Within LAK on r2SCAN geometries, an O atom (of a hydroxyl; neighbours Ga at 1.90 Å (which has 4 O), Ga at 1.94 Å (4 O); H at 0.979 Å; 0.98 Å from the defect) at interstitial H (charge +1; as a hydroxyl; nearest metals Ga at 2.4 Å, Ga at 2.4 Å, Ga at 3.0 Å, Ga at 3.1 Å and In at 3.4 Å) in amorphous In-Ga oxide (In:Ga = 1:2) (remark: such values missed their lab check; a learned potential made the glass) is found to have a C_Q(¹⁷O) of 7.94 MHz and an electric field gradient asymmetry parameter of 0.58.
Within rev-vdW-DF2, the band of the O-H stretch of hydrogen-bonded OH bonded to Si (the 4th highest in wavenumber of 4 such; one mode per cell) at the reacting site before the step Si-O-H* + HfCl4 → Si-O-HfCl3* + HCl (earlier: SiCl4 binds at O-H and loses Cl as HCl, then H2O replaces the grafted group's Cl with OH, releasing HCl (three times)) on low-cristobalite SiO2(101) (single-silanol coverage: 4.9 nm⁻²) (cell area 1.6 nm²) (remark: not checked against measurements) is found to have an absolute IR intensity A per cell (E-field perpendicular to the surface) of 7.3 km/mol.